DFT results

amorphous Ti0.8Nd0.2O1.9 on GaP was studied in dielectric-dependent PBE0 (remark: a learned potential made the glass; this method failed its lab check; 4f levels left out), where its calculated insulator band gap equals 4.770 eV.
Within dielectric-dependent PBE0, InGaSb2 covered by SiZrO4 (remark: a learned potential made the glass; this method failed its lab check) is found to have a calculated insulator band gap of 7.308 eV.
GaN covered by Be0.5Lu0.5O1.07N0.12 was studied in dielectric-dependent PBE0 (remark: a learned potential made the glass), where its calculated insulator band gap equals 5.381 eV.
Within dielectric-dependent PBE0, GaSb covered by Ga2O3 (remark: a learned potential made the glass; this method failed its lab check) is found to have a calculated insulator band gap of 4.686 eV.
GaN covered by Lu0.7Sn0.3O1.65 was studied in dielectric-dependent PBE0 (remark: a learned potential made the glass), where its calculated insulator band gap equals 4.544 eV.
Within dielectric-dependent PBE0, 4H-SiC covered by Ga0.6Zr0.4O1.7 (remark: a learned potential made the glass) is found to have a calculated insulator band gap of 5.288 eV.
Si covered by Y0.8Sr0.2O1.4 was studied in dielectric-dependent PBE0 (remark: a learned potential made the glass; this method failed its lab check), where its calculated insulator band gap equals 5.302 eV.
amorphous Ga2Sr2O5 on Si was studied in dielectric-dependent PBE0 (remark: a learned potential made the glass; this method failed its lab check), where its calculated insulator band gap equals 5.260 eV.